Simulation summary

crystal & symmetry & case & functional & remark & result & experiment \\
\hline
In₄AlGaP₃As₃ & Cm, monoclinic & - & DFT (r2SCAN) & - & volume 25.1 Å³/atom & - \\
NbNi3 & Pmmn & Fe substituting for Nb, 1 in 8 & DFT (PBEsol) & - & density of states within about 0.4 eV of the Fermi level 0.723 states/eV per atom; spin polarisation near the Fermi level -4.11 %; net spin moment of the cell 3.398 μB; largest spin moment on one atom 2.747 μB & - \\
Ti₂TaNbRu₄ & P4/mmm, tetragonal & Ru_Ta⁰, 32 atoms per supercell & DFT (r2SCAN) & - & density of states within about 0.4 eV of the Fermi level 0.704 states/eV per atom & - \\
SnGe₂ & P-3m1, trigonal & (11-20) facet, hydrogen-terminated film, 6.4 Å thick & PET-OMat-S (machine-learned potential) & - & surface energy relative to the bulk and H2 molecules 0.275 J/m² & - \\
MgNiO₂ & R-3m, rhombohedral & V_O⁰, 28-atom simulation cell, with respect to the elemental phases & DFT (LDA) & doubtful: it includes the strain energy of another functional's geometry & formation energy 4.46 eV & - \\
BaRu₂P₂ & I4/mmm, tetragonal & (101) facet, 11.4 Å thick film & DFT (PBEsol) & - & mean distance to the nearest neighbour 2.497 Å; distance between the film's outermost nuclei 10.19 Å; shortest distance between two atoms 2.252 Å & - \\
GeBi₂Te₄ & R-3m, rhombohedral & - & optB88-vdW & - & computed smallest direct gap 0.547 eV & band gap 0.2 eV (0 K) \\
β-HgS & F-43m & - & PET-MAD-S 1.6 (machine-learned potential) & - & shear modulus (Hill average) 11.65 GPa; Young's modulus (Hill average) 32.58 GPa; elastic constant C11 61.07 GPa; elastic constant C12 50.05 GPa; elastic constant C44 19.12 GPa; Poisson's ratio (Hill average) 0.399 & C11 81.3 GPa (cubic), C12 62.2 GPa (β, 300 K), C44 26.4 GPa (β, 300 K) \\
Mo₂STe₃ & P3m1, trigonal & Sb_Te (site 3 of 3), Sb doping level: 8.33% & hybrid DFT (HSE06) & doubtful & net spin moment of the cell 0.000 μB; largest spin moment on one atom 0.000 μB & - \\
GeSi₂N₄ & I-42d, tetragonal & vanadium substitutional on Ge, 1 out of 4 & DFT (r2SCAN) & - & net spin moment of the cell 1 μB; largest spin moment on one atom 0.985 μB & - \\
Mn₆AlGaC₂ & Fm-3m, cubic & - & MACE-MPA-0 (machine-learned potential) & - & bulk modulus 164 GPa & - \\
zinc blende HgTe & - & (110) facet, 14.0 Å thick film & DFT (PBEsol) & - & electron affinity 4.54 eV & HgTe (F-43m): electron affinity 5.5 eV \\
AlInN2 & P4/mmm & - & HSE06@PBE & - & computed smallest direct gap 3.593 eV & Al0.5In0.5N (alloy, wurtzite, P63mc): optical gap 2.56 eV (film, sputtered on sapphire, degenerate n-type 10^20-10^21 cm-3, Burstein-Moss shifted) \\
Ga₂TeSe & P6₃mc, hexagonal & 2D form, thickness 1 layer & PBE+D3 & doubtful & ionization energy 5.10 eV & - \\
IrCoAl₂ & Fm-3m, cubic & - & DFT (PBE) & doubtful: it includes the strain energy of another functional's geometry & formation energy -0.75 eV/atom & - \\
TiTaAlC & P-3m1, trigonal & Si_Al, 1 out of 8 & DFT (PBEsol) & doubtful: it includes the strain energy of another functional's geometry & substitution energy -0.29 eV & - \\
Co₂GeSi & P2₁, monoclinic & - & DFT (PBE) & - & lattice constant a 4.535 Å; lattice constant b 4.537 Å; lattice constant c 4.550 Å; density 7.752 g/cm³; mean distance to the nearest neighbour 2.345 Å; β of the conventional cell 90.61 ° & - \\
LiAgCo₂O₄ & C2/m, monoclinic & - & DFT (PBEsol) & - & lattice constant a 10.72 Å; lattice constant b 2.855 Å; lattice constant c 4.970 Å; density 6.592 g/cm³; mean distance to the nearest neighbour 1.995 Å; β of the conventional cell 100.9 ° & - \\
HfZrO4 & - & (010) film, about 10 Å thick (on the ordered crystal's own axes), with Se for the outermost O & HSE06@PBE & - & ionization energy 6.98 eV & - \\
tetragonal SrTiO3 & I4/mcm & (100) surface, 8.3 Å film & rigid-ion Morse (force field) & doubtful & surface energy 1.62 J/m2 & - \\
L12 AlCu3 & Pm-3m & (111) surface, 4.3 Å film & DFT (PBEsol) & doubtful: it includes the strain energy of another functional's geometry & surface energy 1.84 J/m2 & - \\
Pb₄TeSe₃ & Pm-3m, cubic & - & PET-OMat-S (machine-learned potential) & - & volume 31.5 Å³/atom & - \\
NaBiSSe & R3m, rhombohedral & - & PET-OMat-S (machine-learned potential) & - & bulk modulus 38 GPa & - \\
HgMgZn₂S₂Se₂ & Ima2, orthorhombic & - & DFT (PBEsol) & - & density 5.183 g/cm³; mean distance to the nearest neighbour 2.407 Å; lattice constant a 8.063 Å; lattice constant b 8.103 Å; lattice constant c 11.33 Å; mean distance from Zn to its 4 nearest neighbours 2.411 Å & - \\
Si₂N₂O & Cmc2₁, orthorhombic & (110) facet, 9.4 Å thick film & PET-OMat-S (machine-learned potential) & - & surface energy 1.87 J/m2 & - \\
Ga₆P₃Sb₂As & C2, monoclinic & (100) facet, 18.4 Å thick film & HSE06@PBE & - & ionization energy 5.18 eV & - \\
SrGa2 & P6/mmm & Ca substituting for Sr, 1 in 8 & vdW-DF-C09 & doubtful: it includes the strain energy of another functional's geometry & substitution energy 0.23 eV & - \\
GeSiO₄ & C222₁, orthorhombic & (110) facet, 5.0 Å thick film & HSE06@PBE & - & electron affinity 3.57 eV & - \\
VO₂ & - & (100) slab, thickness ≈ 9 Å, Se substituted for the outermost O & DFT (PBE) & - & mean distance to the nearest neighbour 1.944 Å; height between the outermost atoms 10.34 Å; distance from a replaced site to the nearest atom of the rest of the film 2.438 Å & - \\
GeSiCSn & P3m1 & - & PW91 & doubtful: it includes the strain energy of another functional's geometry & formation energy 0.39 eV/atom & - \\
Al₃S₄ & I4₁/amd, tetragonal & Pb_Al (6-fold site), 1 out of 12 & DFT (PBE) & - & density of states within about 0.4 eV of the Fermi level 0.210 states/eV per atom & - \\
Si2GeSn & R3m & (11-20) surface, 8.1 Å film, hydrogen-capped & DFT (PBEsol) & - & ionization energy 4.56 eV & - \\